{"compound": "Cu3In2AlO6", "space_group": "C2/m", "system": "uniaxial [001] strain of +4.5%", "method": "PBEsol+D3", "volume [Å³ per atom]": 12.3}
{"compound": "TlMnGeO4", "space_group": "Pnma", "method": "PBE+U", "volume [Å³ per atom]": 14.5}
{"compound": "ScAgI4", "space_group": "P2/m", "method": "PET-OMat-S+D3(BJ) (machine-learned potential)", "remark": "without LO-TO splitting", "highest zone-center phonon [cm⁻¹]": 232}
{"compound": "zirconia (ZrO2)", "space_group": "Pbcn", "method": "DFT-PBE", "electron effective mass [electron masses]": 1.44}
{"compound": "VCrB7C", "space_group": "Pm", "method": "DFT-PBEsol", "formation energy [eV per atom]": -0.25}
{"compound": "Sc2AlGaO6", "space_group": "R3", "method": "DFT-PBEsol", "lattice constant a [Å]": 5.117, "lattice constant c [Å]": 13.47, "density [g/cm³]": 4.608, "mean distance to the nearest neighbour [Å]": 1.937, "shortest distance from Ga to its first shell of neighbours [Å]": 1.935, "longest distance from Ga to its first shell of neighbours [Å]": 2.092}
{"compound": "Pt3Fe", "space_group": "Pm-3m", "system": "on the lattice of Ni3Fe", "method": "SCAN", "density of states within about 0.2 eV of the Fermi level [states/eV per atom]": 0.790, "mean Fermi velocity [10⁵ m/s]": 4.670, "spin polarisation near the Fermi level [%]": -36.42, "largest spin moment on one atom [μB]": 3.073, "observed": "unstrained Pt3Fe (Cu3Au type, Pm-3m): ordered moment 3.3 μB (for Fe, 0 K, saturation moment)"}
{"compound": "zinc indate (ZnIn2O4)", "space_group": "Pnma", "system": "uniaxial [100] strain of -1.2%", "method": "DFT-PBEsol", "electron effective mass [electron masses]": 0.23}